First-principles data

Calculations on glassy SiCaBOxNy (Si:Ca:B = 62:26:12, O:N = 42:58) with r2SCAN with HSE06's shift (remark: a learned potential made the glass) yield a calculated Tauc gap of 4.916 eV and a refractive index n at λ = 633 nm of 1.839.
Calculations on glassy Ge₀.₁₁As₀.₁₈Se₀.₂₉S₀.₄₂ with r2SCAN with HSE06's shift (remark: a learned potential made the glass; this method failed a lab check: Tauc gap, between like materials) yield a calculated Tauc gap of 2.027 eV.
Calculations on a substitutional Hf impurity at the Si site (HfSi) in glassy Si–N–O (40 at.% Si, 40 at.% N and 20 at.% O) (site-averaged) with hybrid DFT (HSE06) (remark: this method missed its lab check in oxides; a learned potential made the glass; only 3 of 6 sites gave a value) yield an ε_vert(0→-1) − E_VBM of 4.56 eV and an energy separation from the vertical 0 → -1 level up to the conduction band edge of -0.01 eV.
Calculations on Si on the O site (SiO) in glassy Hf–Si–N–O (18.2 at.% Hf, 18.2 at.% Si, 18.2 at.% N and 45.5 at.% O) (average over sites, Fermi level at the valence band maximum, with elemental Si and the O₂ molecule as reference states) with DFT (r2SCAN) (remark: the same calculation in HSE06 failed its lab check in oxides; a learned potential made the glass) yield a defect formation energy (q = +2) of 3.65 eV, a defect formation energy (q = +1) of 5.92 eV, a defect formation energy (q = 0) of 7.55 eV, a defect formation energy (q = -1) of 10.45 eV and a defect formation energy (q = -2) of 13.21 eV.
With r2SCAN+rVV10, we obtain for amorphous Sn64Mg29Ga7 oxide (remark: a learned potential made the glass) a ρ of 5.79 g/cm³.
With r2SCAN+rVV10, we obtain for glassy Zn₀.₅₂Si₀.₃W₀.₁₈O₁.₆₆ (remark: a learned potential made the glass; this method failed its lab check; its conductivities tend to be low) an Allen-Feldman thermal conductivity at 300 K of 0.574 W m-1 K-1 and a D_th at 300 K of 0.263 mm²/s.
Calculations on glassy Sn₀.₅₃Zn₀.₃₉In₀.₀₈O₁.₅₇ with r2SCAN with HSE06's shift (remark: a learned potential made the glass) yield a refractive index n at λ = 633 nm of 2.099.
With DFT (r2SCAN), we obtain for melt-quenched amorphous Cu₀.₂₂₅Nb₀.₂₂₅Ti₀.₂₂₅Zr₀.₂₂₅Co₀.₁ (remark: a learned potential made the glass) a c_v (harmonic, 500 K) of 0.338 J/(g K) and a c_v (harmonic, 600 K) of 0.340 J/(g K).
Calculations on amorphous Zr63Ti37 with DFT (r2SCAN) (remark: a learned potential made the glass; some cells are partly ordered) yield a c_v (harmonic, 500 K) of 0.326 J/(g K) and a c_v (harmonic, 600 K) of 0.328 J/(g K).
Calculations on glassy Pb₀.₃₆Zr₀.₃₄Al₀.₃O₁.₄₉ with r2SCAN+rVV10 (remark: a learned potential made the glass) yield a Cahill–Pohl κ_min at 300 K of 0.72 W m-1 K-1, a high-temperature minimum thermal conductivity (Cahill model) of 0.78 W m-1 K-1, a longitudinal acoustic velocity of 4.09 km s⁻¹ and a transverse sound speed c_T of 2.19 km s⁻¹.
With r2SCAN+rVV10, we obtain for glassy Ge₀.₃Si₀.₂₃Sb₀.₀₉S₀.₃₈ (remark: a learned potential made the glass) a ρ of 3.385 g/cm³, a Young's modulus of 39.948 GPa, a CN_avg of 3.133, a mean nearest-neighbour bond distance of 2.359 angstrom and a formation energy relative to the pure elements of -0.211 eV per atom.
Calculations on glassy Ga₀.₀₅Sb₀.₅₇Se₀.₃₈ with r2SCAN+rVV10 (remark: a learned potential made the glass) yield a c_v (harmonic, 100 K) of 0.189 J/(g K), a c_v (harmonic, 150 K) of 0.215 J/(g K), a c_v (harmonic, 200 K) of 0.226 J/(g K), a c_v (harmonic, 250 K) of 0.232 J/(g K), a c_v (harmonic, 300 K) of 0.235 J/(g K) and a c_v (harmonic, 400 K) of 0.238 J/(g K).